We ran DFT (PBE) on the (112̄0) surface plane of ordered Cd₀.₅Hg₀.₅Se (space group P3m1) (6.6 Å slab) and found that its surface formation energy is 0.2 J/m^2.
When the (100) surface plane of CoW₂B₂ (space group Immm) (6.3 Å slab) is calculated with DFT (PBEsol), the surface formation energy is 4.2 J/m^2.
When the (112̄0) surface plane of RuTa (space group R3̄m) (8.7 Å slab) is calculated with DFT (PBE) (remark: doubtful: it includes the strain energy of another functional's geometry), the surface formation energy is 2.2 J/m^2.
We ran r2SCAN+rVV10 on the (11-20) surface of Ca3S2Se (space group P-6m2) (4.0 Å film) (remark: doubtful: it includes the strain energy of another functional's geometry) and found that its surface formation energy is 0.8 J/m^2.
When the (110) surface plane of NiCoW₂ (space group Pmmm) (10.9 Å slab) is calculated with DFT (PBE), the surface formation energy is 2.6 J/m^2.
When the (11-20) surface of NaNbO3 (space group R3c) (8.2 Å film) is calculated with DFT-LDA (remark: doubtful: it includes the strain energy of another functional's geometry), the surface formation energy is 1.3 J/m^2.
We ran PET-MAD-S 1.6 (machine-learned potential) on the (010) surface plane of AlIn₂PAs₂ (space group Cm) (4.2 Å slab) and found that its surface formation energy is 0.6 J/m^2.
We ran CHGNet 0.3.0 (machine-learned potential) on the (010) surface plane of monoclinic zirconia (space group P2₁/c) (5.2 Å slab) and found that its surface formation energy is 1.6 J/m^2. As measured, ZrO2 (monoclinic, P21/c) has a mean surface energy of 1.9 J/m² (surface enthalpy, derived from experimental data).
We ran DFT (PBE) on the (010) surface of CrNiTe2 (space group Imm2) (17.1 Å film) and found that its surface formation energy is 0.7 J/m^2.
We ran PET-OMat-S (machine-learned potential) on the (001) surface plane of rock-salt lanthanum phosphide (space group Fm3̄m) (18.1 Å slab) and found that its surface formation energy is 0.6 J/m^2.
We ran PET-MAD-S 1.6 (machine-learned potential) on the (11-20) surface of In5P2As3 (space group R3m) (8.5 Å film) and found that its surface formation energy is 0.6 J/m^2.
We ran DFT (PBEsol) on the (11-20) surface of Cd2Zn3S5 (space group R3m) (7.8 Å film) and found that its surface formation energy is 0.4 J/m^2.
When the (0001) surface plane of ordered Ba₀.₂Sr₀.₈ (space group R3̄m) (17.2 Å slab) is calculated with rev-vdW-DF2, the surface formation energy is 0.4 J/m^2.
When the (110) surface plane of Al₅Ni₄Co (space group P4/m) (4.6 Å slab) is calculated with EAM (force field), the surface formation energy is 2.5 J/m^2.
When the (010) surface plane of SrCl₂ (strontium chloride) (space group Pnnm) (10.0 Å slab) is calculated with r2SCAN+D3(BJ) (remark: doubtful: it includes the strain energy of another functional's geometry), the surface formation energy is 0.4 J/m^2.
When the (112̄0) surface plane of ordered Ga₀.₅Al₀.₅N (space group R3m) (6.3 Å slab) is calculated with DFT (PBEsol), the surface formation energy is 2.2 J/m^2.